{"formula": "IrRu4Ag", "sg": "P3m1", "xc": "r²SCAN", "V/N [Å3/atom]": 14.2}
{"formula": "marcasite-type NiSe2", "sg": "Pnnm", "xc": "rMS-RPBEl", "calculated E_gap [eV]": 0.00}